## RhPdAs in P4/nmm, (100) surface, 3.9 Å film
r2SCAN results
work function: 4.71 eV

## TeSe in P212121, (001) surface, 11.0 Å film
HSE06 results
work function: 5.08 eV

## HfTiAg₂ in P4mm, (110) surface plane, 9.4 Å film
PBEsol results
work function: 4.34 eV

## Ti2STe3 in Pm, sheet, 2 layers
HSE06+D3(BJ) results
remark: doubtful
work function: 4.86 eV